phonons at Γ and the response to a field (r2SCAN) run on Sr₃Rh(CN)₃ in #176 finished: static permittivity, as AMSET was given it = 11.8, polar phonon's effective energy = 34 meV
a device simulation on DFT inputs run on Ba3B2N4 in P212121, wavelength: 355, thickness: 2000, diameter: 50, bias: 3, gap: HSE06, bands: semilocal, hole mobility: 3 (remark: with an input set by hand) finished: mobility of holes in the photodiode = 3.0 cm²/(V s)
DFT (r2SCAN) run on CuPdF₄ in #14 finished: volume = 13.1 Å³ per atom
DFT (r2SCAN) run on Ag₂ZnSiTeS₃ in #8 finished: lattice thermal conductivity in its best direction at 300 K by the Boltzmann equation in r2SCAN = 1.10 W/(m K)
r2SCAN+U run on Ba2MnTeO6 in Fm-3m finished: theoretical band gap = 1.56 eV
r2SCANh, of the electrons alone, at long wavelengths run on Pb2TmSbO6 in C2/c finished: birefringence = 0.017, refractive index = 2.217
r2SCAN, at 300 K with vibrations run on CaAs₂O₆ in #162 finished: volume at 300 K with vibrations by r2SCAN = 11.61 Å³ per atom
Boltzmann equation in r2SCAN+U run on MoSi₂O₆ in #15 (remark: without scattering by spins) finished: ratio of the best direction's lattice thermal conductivity to the worst's at 300 K by the Boltzmann equation in r2SCAN+U = 1.85, lattice thermal conductivity in its worst direction at 300 K by the Boltzmann equation in r2SCAN+U = 3.41 W/(m K), mean lattice thermal conductivity at 300 K by the Boltzmann equation in r2SCAN+U = 4.65 W/(m K), mean lattice thermal conductivity in r2SCAN+U at 300 K in grains of 50 nm = 3.4 W/(m K)
r2SCAN+rVV10 run on Na₂HgO₂ in #139 finished: shear modulus = 25 GPa, Young's modulus = 66 GPa
hybrid DFT (HSE06) run on KLiZn₃O₄ in #8 (remark: or more) finished: least vertical distance from the electrons' band to the next, near its edge, in HSE06 = 3 eV
DFT (r2SCAN) run on Na3MoN3 in Cc (remark: without LO-TO splitting) finished: highest zone-center phonon = 954 cm⁻¹
r2SCAN+rVV10 run on Ca₄Se₃S(112̄0) in #160 finished: ionization energy = 5.27 eV
DFT (r2SCAN) run on V4AlC3 MAX phase in P63/mmc finished: density = 5.33 g/cm³, energy above competing phases = 13 meV/atom, cohesive energy = 6.25 eV/atom, states at Fermi level = 0.39 per eV per atom; vs experiment: density 5.16 g/cm³ (theoretical density from lattice parameters)
r2SCAN+rVV10 run on Rb3SeS2 in P-62m finished: density = 3.13 g/cm³, energy above competing phases = 11 meV/atom, cohesive energy = 2.99 eV/atom
phonons at Γ and the response to a field (r2SCAN) run on beta-NaSn finished: static permittivity, as AMSET was given it = 26.7, polar phonon's effective energy = 15 meV
Meep, on r2SCAN+rVV10 with the gap of HSE06 run on HoPtSb in F-43m finished: contrast of the mask's dense lines = 96.6 %, mask's difference in best focus between two pitches = 5.3 nm